Computed values

Hf3IrAu2Al3 (No. 189) was studied in HSE06, where its calculated energy gap equals 0.00 eV.

Within MS-PBEl, stannite CuMn2InSe4 is found to have a net magnetization of 0.00 μB/atom.

Within PBEsol, Mn2Fe3GaS8 (R-3m) is found to have a K0 of 85 GPa.

Within SevenNet-l3i5 (machine-learned potential), LiMg2AlSe4 (No. 82) is found to have a K0 of 39 GPa.